Simulation summary

Formula & Symmetry & Case & Theory & Remark & Result \\
\hline
the reaction HCOOH* + O* → HCOO* + OH* on Ru(0001) precovered with 9.8 O per nm² & - & 1.02 nm² cell & optB88-vdW//rev-vdW-DF2 & the same calculation in rev-vdW-DF2 missed its lab check on clean surfaces' barriers; the saddle is mainly another motion than the bond's breaking & reverse activation barrier from the separately adsorbed products 0.83 eV; energy of the transition state less that on the clean surface, both relative to the gas 0.71 eV \\
pristine TiN(100) & - & adsorbed product of the step MeOH → OMe* + H* (MeOH dissociates at a bond to H), at a coverage of 0.86/nm² & r2SCAN on r2SCAN+rVV10 geometries & the program warned about the relaxation's electronic state; the product may have lower forms & work function with the adsorbate 3.35 eV \\
ordered GeSe$_{0.25}$S$_{0.75}$ & P$\bar{1}$ & C incorporated on the Ge sublattice, ordered alloy, Wyckoff 2i, site coordination 2 S + 1 Se, d$_{avg}$ = 2.47 Å & HSE06 & - & distance from the C atom to its nearest neighbour, S (charge -1) 1.71 Å; displacement of the C atom from the lattice site (charge -1) 1.49 Å; distance from the C atom to its nearest neighbour, S (charge -2) 1.72 Å; displacement of the C atom from the lattice site (charge -2) 1.35 Å \\
gaseous Mo(CO)3(NH3) & - & name: amminetricarbonylmolybdenum & G0W0@ωB97X-D3(BJ)//ωB97X-D3(BJ) & not checked against measurements & binding energy of occupied level 7 (counted from the highest, with levels of like energy grouped) 14.4 eV; binding energy of occupied level 8 (counted from the highest, with levels of like energy grouped) 14.8 eV; binding energy of occupied level 9 (counted from the highest, with levels of like energy grouped) 17.2 eV; binding energy of occupied level 10 (counted from the highest, with levels of like energy grouped) 17.7 eV; binding energy of occupied level 11 (counted from the highest, with levels of like energy grouped) 18.7 eV; binding energy of occupied level 12 (counted from the highest, with levels of like energy grouped) 29.8 eV \\
amorphous GeSe2 & - & reaction Ge-Se + HF → Ge-F + H-Se of one molecule with one Ge-Se bond, at one 2.44 Å bond picked for a low transition state, with the attacked Ge bonded to 2 Se, and the leaving Se to 2 Ge at an angle of 94° to the bond & r2SCAN on r2SCAN+rVV10 geometries & barely checked against measurements; a learned potential made the glass; probably about 0.2 eV too low, to judge by coupled cluster on molecules; the attacked bond doesn't fully break & transition-state energy (relative to the free gas and the empty glass) 0.52 eV; activation barrier (from the molecule's lowest state beside the bond) 0.80 eV \\
pre-reaction complex of the gas-phase protolysis Ta(NH$_{2}$)Cl$_{4}$ + NH$_{3}$ → Ta(NH$_{2}$)$_{2}$Cl$_{3}$ + HCl & - & singlet state & PBE0-D3(BJ)//ωB97X-D3(BJ) & not checked against measurements & enthalpy at 298 K relative to the separated reactants -93.8 kJ/mol \\
vapor-phase reaction of (acetylacetonato)(1,5-cyclooctadiene)rhodium with CH$_{3}$OH yielding RhH(CH$_{3}$O)(acac)(cod) & - & acac: acetylacetonate, cod: 1,5-cyclooctadiene & ωB97X-D3(BJ) & a species has a lower, rearranged form & Hirshfeld charge on the Rh in the product 0.49 e \\
bixbyite In2O3 & Ia-3 & N on O's site next to Zn on In's site, charge +2, spin 1, on the In site with 6 O at a mean 2.19 Å, about C1 symmetry, nucleus: In with 5 O at 2.10 to 2.17 Å, 3.35 Å from the atom with the most spin & PBEsol on HSE06 geometries & the isotropic part lacks core polarization & isotropic ¹¹⁵In hyperfine coupling a 33.7 MHz; axial ¹¹⁵In hyperfine coupling b (A∥ = a + 2b) 3.62 MHz \\
ferroelectric orthorhombic HfO$_{2}$ & - & Y incorporated on the Hf sublattice, charge 0, spin 1/2, about C1 symmetry, nucleus: Hf with 7 O at 2.02 to 2.22 Å, 2.2 Å from the atom with the most spin & PBEsol on HSE06 geometries & a lower, rearranged state exists; the defect's images may have set the spin's place; the electron may be partly the host's own; the isotropic part lacks core polarization & isotropic ¹⁷⁷Hf hyperfine coupling a -16.3 MHz; axial ¹⁷⁷Hf hyperfine coupling b (A∥ = a + 2b) -0.36 MHz \\
ordered Hf$_{0.5}$Zr$_{0.5}$O$_{2}$ & Pc & Al incorporated on the Zr sublattice complexed with Si incorporated on the Hf sublattice, polar orthorhombic phase, alternating Hf and Zr (001) layers, charge state -1, C1 symmetry & HSE06 at r2SCAN's lattice & - & mean distance from Si to 3 O neighbours (for the defect's Si, 96-site cell, one k-point) 1.751 Å \\
dissociation of adsorbed OCFO into adsorbed CO$_{2}$ and F on Ir(100) & - & - & RPBE//rev-vdW-DF2 & not checked against measurements & reaction energy (each species adsorbed separately) 0.51 eV \\
Si & - & Te substitutional complexed with a Te substitutional, spin magnetic moments of 1 and 0 μB in charge states +1 and 0, respectively & DD-r2SCAN & depends on the cell's size; such barriers missed their lab check, and real ones can be far lower & Marcus capture barrier (electron capture at charge +1) 0.23 eV \\
indium zinc oxide (amorphous, 1 In per 3 Zn) & - & H atom (neighbours Zn at 1.59 Å (which has 2 O), Zn at 1.89 Å (4 O); nearest O at 2.38 and 2.69 Å) at an O vacancy holding two H (charge 0; as two H on metals; the missing O was bonded to 4 Zn; nearest metals Zn at 1.7 Å, Zn at 2.0 Å, Zn at 2.5 Å, Zn at 3.1 Å and Zn at 3.4 Å) & HSE06 on r2SCAN geometries & such values missed their lab check, which had only other elements; a learned potential made the glass; includes a lasting rearrangement of the glass & quadrupole coupling C_Q of ²H 0.069 MHz; field-gradient asymmetry η 0.22 \\
the aqueous cleavage of the Si-Ge bond of SiH2(GeH3)-GeH3 (a cluster model of SiGe) by F⁻ & - & 6 further explicit waters, etchant at 1 mol/L, associative path & ωB97M-V/C-PCM//B3LYP-D4 & this method missed its lab check & Gibbs energy of the reactant complex relative to the separated reactants (25 °C) 33.4 kJ/mol; Gibbs energy of the first transition state relative to the separated reactants (Si-F forms, 25 °C) 47.7 kJ/mol; Gibbs energy of the first intermediate relative to the separated reactants (adduct, 25 °C) 40.0 kJ/mol; Gibbs energy of the second intermediate relative to the separated reactants (with the bond broken and a new group on the center, 25 °C) 59.0 kJ/mol; Gibbs energy of the third intermediate relative to the separated reactants (with the bond broken and a new group on the center, 25 °C) 58.2 kJ/mol; Gibbs energy of the fourth transition state relative to the separated reactants (H transfer, 25 °C) 65.3 kJ/mol \\
CH$_{3}$CHCHN(CH$_{3}$)CH$_{3}$ on Al-terminated Ni$_{2}$Al$_{3}$(10$\bar{1}$1) & - & - & detailed balance with unit sticking on optB88-vdW//rev-vdW-DF2 & the same calculation in rev-vdW-DF2 missed its lab check on binding energies & log10 of the desorption rate constant in s⁻¹ (200 °C) -4.5; log10 of the desorption rate constant in s⁻¹ (300 °C) -0.3; log10 of the desorption rate constant in s⁻¹ (400 °C) 2.6 \\
bilayer of GaSe-type GaInS2 (S-Ga-In-S from the bottom) on SnS2 in AbC BaaB stacking & - & atomic planes listed from the bottom, A/B/C for anions, layers strained to share one in-plane unit cell & optB86b-vdW & not checked against measurements & valence band maximum relative to the vacuum above -6.673 eV; conduction band minimum relative to the vacuum above -5.828 eV \\
YF$_{3}$(010) slab with one more YF$_{3}$ unit & - & added Y atom (originally bonded to 6 F) carrying 3 CH3 (the surface has 3 F fewer), surface unit cell of 1.66 nm² & r2SCAN+rVV10 & - & Bader charge of the Y atom 2.14 e; total Bader charge of the ligands -1.96 e; outward displacement of the Y atom -0.02 Å; length of the Y atom's shortest bond to the surface 2.27 Å; number of the Y atom's remaining bonds to the surface 3 \\
O vacancy near the interface of HfO2/SiO2 on Si(001) (model 2) & - & a-SiO$_{2}$ region, 2.6 Å from interface 1 (top face of Si(001) facing SiO$_{2}$) & r2SCAN & one site in one model; shallow levels aren't counted & stable charge across the gap of Si 0.00 e \\
solid Pd(C8H5F3NO)2 (C8H5F3NO has SMILES [O-]C(=Cc1ccccn1)C(F)(F)F) & - & molecular crystal, space group P-1, 2 formula units per primitive cell & rev-vdW-DF2 & - & lowest optical phonon wavenumber at Γ 16 cm-1 \\
Mg/Zr co-doped rocksalt AlN with 12.5% Mg and 12.5% Zr on the cation sites & - & fully relaxed, single Al$_{36}$Mg$_{6}$Zr$_{6}$N$_{48}$ SQS & LDA & the same calculation in r2SCAN+rVV10 missed its lab check & energy relative to the wurtzite phase 132.5 meV per formula unit \\
the aqueous cleavage of the Si-Ge bond of Si(GeH3)(OH)2-GeH3 (a cluster model of SiGe) by HF2⁻ & - & 4 further explicit waters, etchant at 1 mol/L, associative path & ωB97M-V/C-PCM//B3LYP-D4 & this method missed its lab check & Gibbs energy of the product complex relative to the separated reactants (25 °C) -84.1 kJ/mol \\
reaction SiF$_{3}$-OAl(OH)$_{2}$(H$_{2}$O) + HF$_{2}$⁻ (aqueous Si–O cleavage, Al silicate cluster model) & - & with 3 extra explicit water molecules and 1 M etchant, via an associative route & r2SCAN-D4/SMD//B3LYP-D4 & this method missed its lab check; in ωB97M-V/SMD it lies below a neighboring minimum, so is no barrier from that side; includes the metal's uptake of water; the metal may hold too few waters; forms with a further bridge, which can be much lower, were left out & Gibbs energy of the second transition state relative to the separated reactants (2 H transfers, 25 °C) -42.2 kJ/mol \\
amorphous oxide with a metal composition of In:Ga:Zn = 3:1:1 & - & O atom (bonded to 3 In and 1 Zn at 1.96 to 2.36 Å), non-defective cell, melt-quench realization 5 & r2SCAN & such values missed their lab check; a learned potential made the glass & quadrupole coupling C_Q of ¹⁷O -2.22 MHz; field-gradient asymmetry η 0.45 \\
the reaction Co(CO)3(NO)* → Co(CO)3* + NO* on Si-terminated CoSi2(111) precovered with 5.4 CH3 per nm² & - & 1.12 nm² cell & optB88-vdW//rev-vdW-DF2 & the same calculation in rev-vdW-DF2 missed its lab check on clean surfaces' barriers; the surface itself rearranges; any barrier to entering the layer is left out & energy of the transition state relative to the gas-phase reactant -0.73 eV \\
gallium zinc oxide (amorphous, 1 Ga per 5 Zn) & - & O atom (bonded to 4 Zn at 1.92 to 2.07 Å), non-defective cell, melt-quench realization 3 & r2SCAN & such values missed their lab check; a learned potential made the glass & quadrupole coupling C_Q of ¹⁷O 3.47 MHz; field-gradient asymmetry η 0.25 \\
GaN & - & B incorporated on the Ga sublattice complexed with a N interstitial, charge +3, Cs symmetry, local vibrational mode: the highest of 13, shared by the defect's N and B & r2SCAN & - & share of the mode's kinetic energy (on the defect's N) 0.61; share of the mode's kinetic energy (on the defect's B) 0.23; share of the mode's kinetic energy (on an N 1.32 Å from the defect's N, the higher in share of 2 such) 0.08; share of the mode's kinetic energy (on an N 1.32 Å from the defect's N, the lower in share of 2 such) 0.08; angle of the motion from the c axis (for the defect's N) 54 degrees \\
θ-Al$_{2}$O$_{3}$ & C2/m & F incorporated on the O sublattice complexed with a H interstitial defect, charge +1, spin 1/2, on the O site with 3 Al at a mean 1.83 Å, about C1 symmetry, nucleus: O with 1 H at 1.44 Å and 3 Al at 1.79 to 1.94 Å, 1.44 Å from the atom with the most spin & HSE06 & this charge is never the stable one & net p spin on the atom (in its PAW sphere) 0.177 electrons \\
hydroxylated (101) surface of α-cristobalite SiO$_{2}$ with 4.9 single silanol groups nm⁻² & - & etch step (*O)3SiF + HF(g) + NH3(g) → (*O)2SiF2 + *OH + NH3(g) (HF breaking the Si-O back bond, with NH3 as the proton's relay), surface unit cell of 1.63 nm² & RPBE//r2SCAN+rVV10 & not checked against measurements; a proton is already shared or passed in the adsorbed state & co-adsorption energy of both molecules before reaction (negative if bound) -1.01 eV \\
argon at the coincidence-lattice interface of copper (111) with the (0001) face of β-phase Si$_{3}$N$_{4}$ & - & 1 solute per 0.50 nm², 9:1 surface unit cell match, twist angle 0°, Si$_{3}$N$_{4}$ strain -0.3% and -0.3% & RPBE & the same calculation in r2SCAN missed its lab check; an idealized interface, with no sites tried inside the Si3N4; the conductor would break within itself first; the fracture surfaces are metastable & Rice-Wang change in the work of separation per solute atom (negative if embrittling) (solute on the Cu fracture surface) -3.64 eV \\
reaction Si(CH$_{3}$)$_{2}$(NH$_{2}$)-NHSiH$_{3}$ + HO$_{2}$⁻ (aq, Si-N cleavage, anion O-O bond kept, SiCN cluster model) & - & with 3 extra explicit water molecules and 1 M etchant, via an associative route & ωB97M-V/SMD//B3LYP-D4 & this method missed its lab check; the change with temperature is unreliable; ωB97M-V's Si-N barriers are far below those from measured etch rates & Gibbs energy barrier at 80 °C (largest rise from the reactants or any minimum reached first) 89.3 kJ/mol; log10 of the Eyring rate per bond in s⁻¹ (80 °C, 1 mol/L of etchant) -0.3 \\
pristine molybdenum (110) surface & - & one impact of a neutral 50 eV Ar atom, approach at 55° from perpendicular, extrapolated incoming path passing two first-layer Mo atoms at 1.28 and 1.59 Å, target temperature 0 K, depth increasing inward from the highest host atom & r2SCAN molecular dynamics & one trajectory, not a mean & distance from the projectile to its nearest atom (at 26 fs) 2.11 Å; distance from the projectile to its nearest atom (at 30.4 fs) 1.71 Å; distance from the projectile to its nearest atom (at 33.3 fs) 1.63 Å; distance from the projectile to its nearest atom (at 44.8 fs) 1.99 Å; distance from the projectile to its nearest atom (at 63.6 fs) 2.31 Å; distance from the projectile to its nearest atom (at 86.5 fs) 3.40 Å \\
clean monoclinic ZrO$_{2}$(001) & - & ordered monolayer of the carboxylic acid C5H10O2 (R-COOH → RCOO* + H*, R = butyl, H* on a surface anion), molecules packed at 3.73 per nm², 1 to a cell & optB88-vdW on rev-vdW-DF2 geometries & not checked against measurements; the surface may rebuild to a lower form; includes a rearrangement of the surface & reaction energy per molecule (from the uncoated surface and the gas, negative if favourable) -2.72 eV \\